First-principles data

Calculations on Sn_In in Cu3In [P63/mmc, no. 194] (1 of 6 replaced) with SG4 yield a density of states within about 0.4 eV of the Fermi level of 0.313 states/eV per atom.
With r2SCAN, we obtain for Ta2Ru3IrAl2 [P4mm] a density of states within about 0.4 eV of the Fermi level of 0.510 states/eV per atom.
With r²SCAN+SOC, we obtain for a neutral In-on-Y antisite in CaYPt4In2 [P-6m2] (32-atom cell) a density of states within about 0.4 eV of the Fermi level of 0.424 states/eV per atom.
Calculations on La_Ba in Ba2ZrFeO6 [Fm-3m, no. 225] (1 of 6 replaced) with vdW-DF-C09 yield a density of states within about 0.4 eV of the Fermi level of 0.332 states/eV per atom, a spin polarisation near the Fermi level of -97.58 %, a net spin moment of the cell of 5.003 μB and a largest spin moment on one atom of 1.434 μB.
With LDA, we obtain for Pd substituting for Pt (10-fold site) in Fe2P-type Pt2Ge [P-62m] (16.7% Pd) (remark: doubtful) a density of states within about 0.4 eV of the Fermi level of 0.261 states/eV per atom.
Calculations on Cd_Au (site 2 of 3) in BaAu12 [C2/m, no. 12] (1 of 24 replaced) with TM yield a density of states within about 0.4 eV of the Fermi level of 0.261 states/eV per atom.
Calculations on TiNb2Ga4 [I4/mmm] with r²SCAN+SOC yield a density of states within about 0.4 eV of the Fermi level of 0.380 states/eV per atom.
Calculations on V_Rh^{0} in Y4Ru3Rh [P4/mmm, no. 123] (32-atom simulation cell) with HSE06 yield a density of states within about 0.4 eV of the Fermi level of 0.476 states/eV per atom.
With r2SCAN, we obtain for In substituting for Rh in La2IrRhP2O2 [P-4m2] (1 in 4) a density of states within about 0.4 eV of the Fermi level of 0.381 states/eV per atom.
With HSEsol, we obtain for CuO [P42/mmc, no. 131] a density of states within about 0.4 eV of the Fermi level of 0.376 states/eV per atom.
With BLYP, we obtain for Fe_Ni in Ca3NiGa3 [P-1, no. 2] (1 of 4 replaced) a density of states within about 0.4 eV of the Fermi level of 0.701 states/eV per atom, a spin polarisation near the Fermi level of -4.35 %, a net spin moment of the cell of 1.361 μB and a largest spin moment on one atom of 1.769 μB.
With rVV10, we obtain for V_Se^{0} (site 2 of 2) in Nb2WSe2Te4 [P3m1, no. 156] (36-atom simulation cell) a density of states within about 0.4 eV of the Fermi level of 0.751 states/eV per atom.
Calculations on V_In^{0} in Au3In4 [I-43d, no. 220] (28-atom simulation cell) with rMS-RPBEl (remark: doubtful) yield a density of states within about 0.4 eV of the Fermi level of 0.317 states/eV per atom.
With PBEsol, we obtain for V_Sc^{0} (site 1 of 3) in Sc5S7 [C2/m, no. 12] (36-atom simulation cell) a density of states within about 0.4 eV of the Fermi level of 0.060 states/eV per atom.
Calculations on MoWPd2Pt2 [Pmm2, no. 25] with PBEsol yield a density of states within about 0.4 eV of the Fermi level of 0.573 states/eV per atom and an energy of mixing from MoWPt4 and MoWPd4 in the Pmmn structure of -21.95 meV/atom.
With vdW-DF-cx, we obtain for Au_Mo (11-fold site) in Mo3Al8 [C2/m, no. 12] (11.1% Au doping) a density of states within about 0.4 eV of the Fermi level of 0.298 states/eV per atom.